[r²SCAN+rVV10] CuTe₂Y (Pnma): electrons per atom (filled shells, Y 4d) = 2.0, electrons per atom (filled shells, Cu 3d) = 9.8, band centre from the valence band top (filled shells, Cu 3d) = -2.60 eV, electrons per atom (filled shells, Te 5s) = 1.7, band centre from the valence band top (filled shells, Te 5s) = -11.37 eV, electrons per atom (filled shells, Te 5p) = 4.6
[DFT-r2SCAN] AgLa₅Si₂ (I4/mcm): electrons per atom (filled shells, La 5d) = 2.2, band centre from the Fermi level (filled shells, La 5d) = -1.37 eV, electrons per atom (filled shells, La 4f) = 0.1, band centre from the Fermi level (filled shells, La 4f) = -1.16 eV, electrons per atom (filled shells, Ag 4d) = 9.7, band centre from the Fermi level (filled shells, Ag 4d) = -4.93 eV
[r²SCAN+rVV10] Ba2SrSn2Sb4 (C2/m): electrons per atom (filled shells, Ba 5p) = 6.0, band centre from the Fermi level (filled shells, Ba 5p) = -14.49 eV, electrons per atom (filled shells, Sn 5s) = 1.7, band centre from the Fermi level (filled shells, Sn 5s) = -7.22 eV, electrons per atom (filled shells, Sn 5p) = 2.5, electrons per atom (filled shells, Sb 5s) = 1.7
[DFT-r2SCAN] K₂O₉Si₄ (P6₃/m): electrons per atom (filled shells, K 3p) = 6.0, band centre from the valence band top (filled shells, K 3p) = -11.66 eV, electrons per atom (filled shells, Si 3p) = 0.9, band centre from the valence band top (filled shells, Si 3p) = -5.14 eV, electrons per atom (filled shells, O 2p) = 5.2, band centre from the valence band top (filled shells, O 2p) = -3.05 eV
[DFT-r2SCAN] MoTi₃Zn (Cmcm): electrons per atom (filled shells, Ti 3d) = 2.9, band centre from the Fermi level (filled shells, Ti 3d) = -1.23 eV, electrons per atom (filled shells, Mo 4d) = 5.8, band centre from the Fermi level (filled shells, Mo 4d) = -1.58 eV, electrons per atom (filled shells, Zn 3d) = 9.9, band centre from the Fermi level (filled shells, Zn 3d) = -7.15 eV
[DFT-r2SCAN] MnNi5Sb (P4/mmm): electrons per atom (filled shells, Sb 5p) = 3.6, band centre from the Fermi level (filled shells, Sb 5p) = -4.27 eV
[DFT-r2SCAN] CaMgO₄Si (Pnma): electrons per atom (filled shells, Si 3p) = 0.9, band centre from the valence band top (filled shells, Si 3p) = -3.62 eV, electrons per atom (filled shells, O 2p) = 5.3, band centre from the valence band top (filled shells, O 2p) = -2.05 eV
[DFT-r2SCAN] LaNi₂Sn (Pnma): electrons per atom (filled shells, Sn 5s) = 1.4, band centre from the Fermi level (filled shells, Sn 5s) = -8.21 eV, electrons per atom (filled shells, Sn 5p) = 3.0, band centre from the Fermi level (filled shells, Sn 5p) = -3.14 eV
[r²SCAN+rVV10] K₃Pu₂SbTe₆ (C2/m): electrons per atom (filled shells, K 3p) = 6.0, band centre from the valence band top (filled shells, K 3p) = -14.01 eV, electrons per atom (filled shells, Pu 6d) = 2.1, electrons per atom (filled shells, Pu 5f) = 5.3, band centre from the valence band top (filled shells, Pu 5f) = -0.66 eV, electrons per atom (filled shells, Sb 5s) = 2.0
[DFT-r2SCAN] Ga₃In₅Mg₃ (P6̄2m): electrons per atom (filled shells, Ga 4p) = 2.3, band centre from the Fermi level (filled shells, Ga 4p) = -3.32 eV
[DFT-r2SCAN] Ba₂P₃Pd₇Sc (I4̄m2): electrons per atom (filled shells, Ba 5p) = 6.0, band centre from the Fermi level (filled shells, Ba 5p) = -12.86 eV, electrons per atom (filled shells, Sc 3d) = 1.6, band centre from the Fermi level (filled shells, Sc 3d) = -2.80 eV, electrons per atom (filled shells, Pd 4d) = 9.3, band centre from the Fermi level (filled shells, Pd 4d) = -3.08 eV
[DFT-r2SCAN] GaPd₅Sc₆ (Cmmm): electrons per atom (filled shells, Sc 3d) = 1.7, band centre from the Fermi level (filled shells, Sc 3d) = -2.32 eV, electrons per atom (filled shells, Pd 4d) = 9.3, band centre from the Fermi level (filled shells, Pd 4d) = -3.65 eV, electrons per atom (filled shells, Ga 4s) = 1.3, band centre from the Fermi level (filled shells, Ga 4s) = -6.56 eV
[r²SCAN+rVV10] AuCuRb₂S₂ (C2/m): electrons per atom (filled shells, S 3p) = 5.0, band centre from the valence band top (filled shells, S 3p) = -2.82 eV
[DFT-r2SCAN] MoSn₃Ti₁₂ (Pmmm): electrons per atom (filled shells, Sn 5p) = 3.4, band centre from the Fermi level (filled shells, Sn 5p) = -3.07 eV
[r²SCAN+rVV10] C₉H₆Br₂Cl₂N₄O₂ (P1̄): electrons per atom (filled shells, N 2p) = 3.8, band centre from the valence band top (filled shells, N 2p) = -5.73 eV, electrons per atom (filled shells, Br 4p) = 4.9, band centre from the valence band top (filled shells, Br 4p) = -3.90 eV, electrons per atom (filled shells, Cl 3p) = 5.1, band centre from the valence band top (filled shells, Cl 3p) = -4.26 eV
[DFT-r2SCAN] HfIn₂Sc₉ (P4/mmm): electrons per atom (filled shells, In 5p) = 2.9, band centre from the Fermi level (filled shells, In 5p) = -1.89 eV
[DFT-r2SCAN] CuSc₃Te₂Zr₃ (P6̄2m): electrons per atom (filled shells, Te 5s) = 1.6, band centre from the Fermi level (filled shells, Te 5s) = -13.04 eV, electrons per atom (filled shells, Te 5p) = 4.3, band centre from the Fermi level (filled shells, Te 5p) = -4.98 eV
[DFT-r2SCAN] Cs2AmTe3O12 (R-3m): electrons per atom (filled shells, Te 5s) = 0.7, band centre from the valence band top (filled shells, Te 5s) = -10.48 eV, electrons per atom (filled shells, Te 5p) = 1.2, band centre from the valence band top (filled shells, Te 5p) = -6.45 eV, electrons per atom (filled shells, O 2p) = 5.0, band centre from the valence band top (filled shells, O 2p) = -3.12 eV
[DFT-r2SCAN] Au₅Ga₂Zn₅ (P1̄): electrons per atom (filled shells, Au 5d) = 9.7, band centre from the Fermi level (filled shells, Au 5d) = -5.16 eV, electrons per atom (filled shells, Zn 3d) = 10, band centre from the Fermi level (filled shells, Zn 3d) = -7.76 eV, electrons per atom (filled shells, Ga 4s) = 1.5, band centre from the Fermi level (filled shells, Ga 4s) = -6.66 eV
[r²SCAN+rVV10] C₂₆H₂₆Br₂CuN₆O₂S₂ (P1̄): electrons per atom (filled shells, C 2p) = 2.6, band centre from the valence band top (filled shells, C 2p) = -5.49 eV, electrons per atom (filled shells, O 2p) = 4.7, band centre from the valence band top (filled shells, O 2p) = -4.98 eV, electrons per atom (filled shells, S 3p) = 3.9, band centre from the valence band top (filled shells, S 3p) = -2.86 eV
[DFT-r2SCAN] Hf₄InSc (Cmmm): electrons per atom (filled shells, Sc 3d) = 1.7, band centre from the Fermi level (filled shells, Sc 3d) = -1.34 eV, electrons per atom (filled shells, Hf 5d) = 3.0, band centre from the Fermi level (filled shells, Hf 5d) = -1.61 eV, electrons per atom (filled shells, In 5s) = 1.2, band centre from the Fermi level (filled shells, In 5s) = -5.96 eV
[r²SCAN+rVV10] Cs8Au2S3 (Cmmm): electrons per atom (filled shells, Cs 5p) = 6.0, band centre from the valence band top (filled shells, Cs 5p) = -8.73 eV, electrons per atom (filled shells, Au 5d) = 10, band centre from the valence band top (filled shells, Au 5d) = -2.89 eV, electrons per atom (filled shells, S 3p) = 5.4, band centre from the valence band top (filled shells, S 3p) = -0.46 eV
[r²SCAN+rVV10] CoRb₂Se₂ (Ibam): electrons per atom (filled shells, Rb 4p) = 6.0, band centre from the valence band top (filled shells, Rb 4p) = -11.30 eV, electrons per atom (filled shells, Co 3d) = 7.5, band centre from the valence band top (filled shells, Co 3d) = -2.19 eV, electrons per atom (filled shells, Se 4p) = 5.2, band centre from the valence band top (filled shells, Se 4p) = -2.06 eV
[DFT-r2SCAN] CaCeLi₆O₆ (P3̄1c): electrons per atom (filled shells, Ce 5d) = 1.6, band centre from the valence band top (filled shells, Ce 5d) = -2.02 eV, electrons per atom (filled shells, Ce 4f) = 0.9, band centre from the valence band top (filled shells, Ce 4f) = -0.67 eV, electrons per atom (filled shells, O 2p) = 5.2, band centre from the valence band top (filled shells, O 2p) = -1.14 eV